With rev-vdW-DF2, we obtain for the (010) facet of Cu2HfSe5Sr2 (No. 12) (8.0 Å thick) (remark: doubtful: it includes the strain energy of another functional's geometry) a surface energy of 0.60 J/m². Calculations on the (001) surface of MgTiZn (P4/nmm) (10.3 Å film) with MS-B86bl (remark: doubtful: it includes the strain energy of another functional's geometry) yield a surface energy of 0.69 J/m². With r²SCAN+D3(BJ)+SOC, we obtain for the (110) facet of Ag3Cu2 (No. 99) (6.1 Å thick) (remark: doubtful: it includes the strain energy of another functional's geometry) a surface energy of 1.57 J/m². With WC, we obtain for the (100) surface of LiVF4 (Cmmm) (9.6 Å film) a surface energy of 1.81 J/m².